Simulation summary

Q: What does HSE06 give for a Si dangling bond (backed by three O) with added SH near the interface of SiO2 on Si0.5Ge0.5(001) strained to Si (a-SiO<sub>2</sub> side of interface 2, d = 3.2 Å) (remark: one site in one model; the site was built around H, so may be tight; a lower structure may be missing; its depth differs with its charge; not checked against measurements)?
A: The E<sub>B</sub> vs. free SH radical, positive if bound, constant charge 0 is 4.00 eV, the binding energy (positive if bound) relative to a free SH radical, Fermi level at the VBM of Si<sub>0.5</sub>Ge<sub>0.5</sub> is 4.00 eV, the SH-radical binding energy, positive if bound, Fermi level at the gap center of Si<sub>0.5</sub>Ge<sub>0.5</sub> is 4.00 eV and the E<sub>b</sub>(SH) relative to the isolated SH radical, E<sub>b</sub> > 0 if bound, E<sub>F</sub> = E<sub>C</sub> of Si<sub>0.5</sub>Ge<sub>0.5</sub> is 4.00 eV.

Q: What does r2SCAN give for a three-N-backbonded Ga dangling bond plus SH near the interface between SiO<sub>2</sub> and the polar faces of GaN (depth 0.6 Å in the GaN, Ga-polar (0001) face against SiO<sub>2</sub>, interface 1) (remark: one site in one model; the site was built around H, so may be tight; a lower structure may be missing; the passivant also bonds to other atoms; its depth differs with its charge; not checked against measurements)?
A: The binding energy (positive if bound) relative to a free SH radical, Fermi level at the VBM of GaN is 0.74 eV.